InSbS (Pnma), (001) surface
functional: r2SCAN+rVV10
ionization energy: 5.40 eV

Bi2 Br1 S4 Sc1(001) surface (Pnma)
functional: r2SCAN+rVV10
ionization energy: 6.52 eV

In5 La3 O12(010) surface (Pm)
functional: r2SCAN
ionization energy: 5.07 eV

K1 Li1 Se1(001) surface (P4/nmm)
functional: r2SCAN
ionization energy: 3.00 eV